## Pnma Li3PO4(100) on P-3m1 CaMg2Bi2(10-11)
r2SCAN+rVV10 results
work of separation per unit area: 0.585 J/m^2
shortest interatomic distance across the interface: 2.03 Å
interface dipole barrier: -1.22 eV

## Pnma Sb2S3(100) on Fm-3m BaF2(110), fit 2
r2SCAN+rVV10 results
work of separation per unit area: 0.259 J/m^2
shortest interatomic distance across the interface: 2.21 Å
interface dipole barrier: 1.17 eV

## YCuO2(11-22) with a δ-NbN(100) overlayer
r2SCAN+rVV10 with HSE06 band edges results
remark: this method failed a lab check: a barrier's change between two metals on one substrate
φ_Bn: 1.30 eV
φ_Bp: 2.63 eV

## SrZn2As2(0001) with a titanium nitride (100) overlayer
r2SCAN+rVV10 with HSE06 band edges results
remark: this method failed a lab check: a barrier's change between two metals on one substrate
φ_Bn: 0.370 eV
φ_Bp: 0.717 eV

## sodium oxide (111) on ceria(111)
r2SCAN+rVV10 results
work of separation per unit area: 0.973 J/m^2
shortest interatomic distance across the interface: 2.57 Å
interface dipole barrier: -2.60 eV

## P63/mmc MgMoN2(10-12) on P63/mmc WSe2(0001), fit 2
r2SCAN+rVV10 with HSE06 band edges results
VBM of MgMoN2 relative to WSe2: 0.528 eV
CBM of MgMoN2 relative to WSe2: 0.391 eV

## lanthanum copper oxysulfide (001)/molybdenum diselenide (0001) heterointerface
r2SCAN+rVV10 with HSE06 band edges results
VBM of LaCuOS relative to MoSe2: 0.483 eV
CBM of LaCuOS relative to MoSe2: 1.94 eV

## gold(110) on cadmium germanium arsenide (110)
r2SCAN+rVV10 results
shortest interatomic distance across the interface: 2.48 Å
interface dipole barrier: 0.370 eV

## interface between Ti3Cu and a-ZrO2
DFT (r2SCAN) results
remark: a learned potential made the glass
work function Φ of the detached electrode: 3.53 eV
unrelaxed work of separation: 4.50 J/m^2

## lithium hydride (100)/barium orthostannate (001) heterointerface
r2SCAN+rVV10 with HSE06 band edges results
VBM of LiH relative to Ba2SnO4: 1.47 eV
CBM of LiH relative to Ba2SnO4: 1.01 eV

## copper(111) on praseodymium oxyselenide (0001)
r2SCAN+rVV10 results
shortest interatomic distance across the interface: 2.10 Å
interface dipole barrier: 1.64 eV

## indium monoselenide (0001) [P6_3/mmc] on potassium hexachloroplatinate (111)
r2SCAN+rVV10 results
work of separation per unit area: 0.241 J/m^2
shortest interatomic distance across the interface: 3.39 Å
interface dipole barrier: 0.0975 eV

## LuCl(OH)2 bilayer (space group No. 62)
r2SCAN+rVV10 results
separation energy per unit area: 0.787 J/m^2
tangential stiffness: 50.2 GPa/nm
vdW gap between facing atomic planes: 0.919 Å

## Ru4Si3(001) on cubic germanium telluride (100)
r2SCAN+rVV10 results
shortest interatomic distance across the interface: 2.47 Å
interface dipole barrier: 0.187 eV

## bilayer Zr5P2Te4
r2SCAN+rVV10 results
normal stiffness K_n: 43.6 GPa/nm
tangential stiffness: 16.3 GPa/nm
vdW gap between facing atomic planes: 3.30 Å

## Pt3Sn(111)–sodium tantalate (001) interface
r2SCAN+rVV10 with HSE06 band edges results
φ_Bn: 0.706 eV